Computed values

- Ag8In2SnPbSb4 [No. 65]: PBEsol frequency of the lowest Γ-point optical mode (negative values denote imaginary frequencies) -36.56 cm-1
- Cd4CuO5 [No. 87]: MACE-MPA-0 (machine-learned potential) frequency of the lowest Γ-point optical mode (negative values denote imaginary frequencies) 99.83 cm-1
- TaV4Mo [No. 65]: HSE06 frequency of the lowest Γ-point optical mode (negative values denote imaginary frequencies) 134.4 cm-1
- Gd4GeAsSe2 [P2/m]: PET-OMat-S (machine-learned potential) frequency of the lowest Γ-point optical mode (negative values denote imaginary frequencies) 65.42 cm-1
- MnIr2Ga4 [No. 166]: r2SCAN frequency of the lowest Γ-point optical mode (negative values denote imaginary frequencies) 64.79 cm-1
- Zr4N2O5 [No. 108], +1% (110) biaxial strain: PBEsol frequency of the lowest Γ-point optical mode (negative values denote imaginary frequencies) 124.5 cm-1, ⟨ε∞⟩ 6.588, n∞ (orientational average) 2.567
- ordered Sn0.0625Ge0.125Si0.8125 [No. 111]: MACE-MPA-0 (machine-learned potential) frequency of the lowest Γ-point optical mode (negative values denote imaginary frequencies) 86.87 cm-1
- HfZr2N3 [No. 11]: PBEsol frequency of the lowest Γ-point optical mode (negative values denote imaginary frequencies) 117.8 cm-1
- SrCdCr2O8 [I-4m2]: CAM-B3LYP+SOC frequency of the lowest Γ-point optical mode (negative values denote imaginary frequencies) -58.84 cm-1
- Lu3As2Se [No. 164]: SevenNet-l3i5 (machine-learned potential) frequency of the lowest Γ-point optical mode (negative values denote imaginary frequencies) 59.96 cm-1
- Pt3Tl2SeS [No. 160]: r2SCAN (remark: doubtful: it relaxed to a cell whose proportions differ from the given one's by over 8%) frequency of the lowest Γ-point optical mode (negative values denote imaginary frequencies) 33.25 cm-1
- Pt3Cu3Al2 [No. 47]: PBEsol frequency of the lowest Γ-point optical mode (negative values denote imaginary frequencies) 75.35 cm-1
- ZrCo5 [F-43m]: LDA frequency of the lowest Γ-point optical mode (negative values denote imaginary frequencies) 117.6 cm-1
- ordered Mg0.2Zn0.8S0.8Te0.2 [No. 44]: PET-OMat-S (machine-learned potential) frequency of the lowest Γ-point optical mode (negative values denote imaginary frequencies) 43.48 cm-1
- ZrMo2SnSe8 [P2/m]: GFN1-xTB (tight binding) (remark: doubtful: it relaxed to a cell whose proportions differ from the given one's by over 8%) frequency of the lowest Γ-point optical mode (negative values denote imaginary frequencies) -155.7 cm-1
- ordered Ge0.5Si0.5O2 [No. 113], +1.6% biaxial strain parallel to (100), zero out-of-plane strain: PBEsol frequency of the lowest Γ-point optical mode (negative values denote imaginary frequencies) 198.4 cm-1, ⟨ε∞⟩ 4.015, n∞ (orientational average) 2.004